Calculations on gaseous PH(iPr) (name: hydrido(isopropyl)phosphorus) with G0W0@ωB97X-D3(BJ)//ωB97X-D3(BJ) (remark: not checked against measurements) yield an IE of occupied level 13, numbered from the top with degenerate levels merged of 20.3 eV, an IE of occupied level 14, numbered from the top with degenerate levels merged of 20.7 eV, an IE of occupied level 15, numbered from the top with degenerate levels merged of 22.6 eV and an IE of occupied level 16, numbered from the top with degenerate levels merged of 25.3 eV.
With G0W0@ωB97X-D3(BJ)//ωB97X-D3(BJ), we obtain for gaseous ZrCl3(OiPr) (name: trichloro(isopropoxo)zirconium) (remark: not checked against measurements) an IE of occupied level 13, numbered from the top with degenerate levels merged of 17.1 eV, an IE of occupied level 14, numbered from the top with degenerate levels merged of 20.0 eV, an IE of occupied level 15, numbered from the top with degenerate levels merged of 23.1 eV, an IE of occupied level 16, numbered from the top with degenerate levels merged of 24.3 eV, an IE of occupied level 17, numbered from the top with degenerate levels merged of 25.0 eV and an IE of occupied level 18, numbered from the top with degenerate levels merged of 30.8 eV.
With G0W0@ωB97X-D3(BJ)//ωB97X-D3(BJ), we obtain for gaseous V(SiH3)Cl3 (name: trichloro(silyl)vanadium) (remark: not checked against measurements) an IE of occupied level 13, numbered from the top with degenerate levels merged of 13.3 eV, an IE of occupied level 14, numbered from the top with degenerate levels merged of 13.4 eV, an IE of occupied level 15, numbered from the top with degenerate levels merged of 14.1 eV, an IE of occupied level 16, numbered from the top with degenerate levels merged of 14.1 eV, an IE of occupied level 17, numbered from the top with degenerate levels merged of 18.2 eV and an IE of occupied level 18, numbered from the top with degenerate levels merged of 24.8 eV.
Calculations on gaseous ZrCp(NMe2) (name: (cyclopentadienyl)(dimethylamido)zirconium) with G0W0@ωB97X-D3(BJ)//ωB97X-D3(BJ) (remark: not checked against measurements) yield an IE of occupied level 13, numbered from the top with degenerate levels merged of 15.4 eV, an IE of occupied level 14, numbered from the top with degenerate levels merged of 17.4 eV, an IE of occupied level 15, numbered from the top with degenerate levels merged of 17.8 eV, an IE of occupied level 16, numbered from the top with degenerate levels merged of 19.6 eV, an IE of occupied level 17, numbered from the top with degenerate levels merged of 22.4 eV and an IE of occupied level 18, numbered from the top with degenerate levels merged of 26.7 eV.
With G0W0@ωB97X-D3(BJ)//ωB97X-D3(BJ), we obtain for gaseous Co(CO)(NO)(thf) (name: carbonyl(nitrosyl)(tetrahydrofuran)cobalt) (remark: not checked against measurements; spin-contaminated) an IE of occupied level 13, numbered from the top with degenerate levels merged of 13.4 eV, an IE of occupied level 14, numbered from the top with degenerate levels merged of 13.5 eV, an IE of occupied level 15, numbered from the top with degenerate levels merged of 13.6 eV, an IE of occupied level 16, numbered from the top with degenerate levels merged of 13.9 eV, an IE of occupied level 17, numbered from the top with degenerate levels merged of 14.1 eV and an IE of occupied level 18, numbered from the top with degenerate levels merged of 14.6 eV.
With G0W0@ωB97X-D3(BJ)//ωB97X-D3(BJ), we obtain for gaseous NiO2 (name: nickel dioxide) (remark: not checked against measurements; a ground state's spin is unsure) an IE of occupied level 13, numbered from the top with degenerate levels merged of 15.5 eV, an IE of occupied level 14, numbered from the top with degenerate levels merged of 15.9 eV, an IE of occupied level 15, numbered from the top with degenerate levels merged of 16.2 eV, an IE of occupied level 16, numbered from the top with degenerate levels merged of 27.8 eV and an IE of occupied level 17, numbered from the top with degenerate levels merged of 30.3 eV.
Calculations on gaseous GeMe(OMe)2 (name: dimethoxo(methyl)germanium) with G0W0@ωB97X-D3(BJ)//ωB97X-D3(BJ) (remark: not checked against measurements) yield an IE of occupied level 13, numbered from the top with degenerate levels merged of 15.5 eV, an IE of occupied level 14, numbered from the top with degenerate levels merged of 15.8 eV, an IE of occupied level 15, numbered from the top with degenerate levels merged of 17.5 eV, an IE of occupied level 16, numbered from the top with degenerate levels merged of 22.0 eV, an IE of occupied level 17, numbered from the top with degenerate levels merged of 22.9 eV and an IE of occupied level 18, numbered from the top with degenerate levels merged of 30.3 eV.
With G0W0@ωB97X-D3(BJ)//ωB97X-D3(BJ), we obtain for gaseous WOBr4 (name: tetrabromooxotungsten) (remark: not checked against measurements) an IE of occupied level 13, numbered from the top with degenerate levels merged of 29.7 eV.
With G0W0@ωB97X-D3(BJ)//ωB97X-D3(BJ), we obtain for gaseous CFBrI (name: bromofluoroiodomethyl radical) (remark: not checked against measurements) an IE of occupied level 13, numbered from the top with degenerate levels merged of 20.9 eV, an IE of occupied level 14, numbered from the top with degenerate levels merged of 23.0 eV, an IE of occupied level 15, numbered from the top with degenerate levels merged of 26.1 eV and an IE of occupied level 16, numbered from the top with degenerate levels merged of 39.0 eV.
With G0W0@ωB97X-D3(BJ)//ωB97X-D3(BJ), we obtain for gaseous Zr(NMe2)3(O2CH) (name: tris(dimethylamido)(formato)zirconium) (remark: not checked against measurements) an IE of occupied level 13, numbered from the top with degenerate levels merged of 15.5 eV, an IE of occupied level 14, numbered from the top with degenerate levels merged of 15.8 eV, an IE of occupied level 15, numbered from the top with degenerate levels merged of 16.0 eV, an IE of occupied level 16, numbered from the top with degenerate levels merged of 16.8 eV, an IE of occupied level 17, numbered from the top with degenerate levels merged of 19.7 eV and an IE of occupied level 18, numbered from the top with degenerate levels merged of 19.9 eV.
Calculations on gaseous HfF(NMe2) (name: (dimethylamido)fluorohafnium) with G0W0@ωB97X-D3(BJ)//ωB97X-D3(BJ) (remark: not checked against measurements) yield an IE of occupied level 13, numbered from the top with degenerate levels merged of 27.8 eV and an IE of occupied level 14, numbered from the top with degenerate levels merged of 34.7 eV.
With G0W0@ωB97X-D3(BJ)//ωB97X-D3(BJ), we obtain for gaseous TiCl2(NEt2) (name: dichloro(diethylamido)titanium) (remark: not checked against measurements) an IE of occupied level 13, numbered from the top with degenerate levels merged of 14.9 eV, an IE of occupied level 14, numbered from the top with degenerate levels merged of 16.6 eV, an IE of occupied level 15, numbered from the top with degenerate levels merged of 16.9 eV, an IE of occupied level 16, numbered from the top with degenerate levels merged of 19.2 eV, an IE of occupied level 17, numbered from the top with degenerate levels merged of 21.4 eV and an IE of occupied level 18, numbered from the top with degenerate levels merged of 23.3 eV.